Within DFT (r2SCAN), Nb4GeB (P4/mcc, #124) is found to have a states at the Fermi level per eV per atom of its element (Nb 4d) of 0.56, a states at the Fermi level per eV per atom of its element (Ge 4s) of 0.007, a states at the Fermi level per eV per atom of its element (Ge 4p) of 0.068 and a states at the Fermi level per eV per atom of its element (B 2p) of 0.082.
La2Ag3AuSn4 (P-4m2) was studied in DFT (r2SCAN), where its states at Fermi level with spin-orbit coupling equals 0.42 per eV per atom.
Within r2SCAN+rVV10, NaSrInI4 (Imma, #74) is found to have an energy of formation of -1.34 eV/atom.
SrCaCuGe3 (Fmmm, #69) was studied in DFT (r2SCAN), where its mean Bader charge (Sr) equals 1.37 e, its mean Bader charge (Ca) equals 1.43 e, its mean Bader charge (Cu) equals -0.40 e and its mean Bader charge (Ge) equals -0.80 e.
Within DFT (r2SCAN), Gd3InS6 (Pnnm, #58) is found to have an electron density of states mass of 0.82 m_e, an effective density of conduction states at 300 K of 1.9e+19 per cm³, a distance to the next conduction band of its spin of 0.00 eV, a hole mass of 1.6 m_e, a hole density of states mass of 2.7 m_e and an effective density of valence states at 300 K of 1.1e+20 per cm³.
CaPtAuAl2 (P4/nmm, #129) was studied in DFT (r2SCAN), where its field gradient Vzz (Ca) equals 1.25 ×10²¹ V/m², its field gradient's asymmetry (Ca) equals 0.00, its quadrupole coupling size (Ca) equals 1.24 MHz and its highest NQR line (Ca) equals 0.265 MHz.
Within hybrid DFT (HSE06), CsMnAs (P4/nmm, #129) is found to have a computed band gap of 1.63 eV.
Ca2PuO6 (Pnnm, #58) was studied in hybrid DFT (HSE06), where its computed band gap equals 2.43 eV.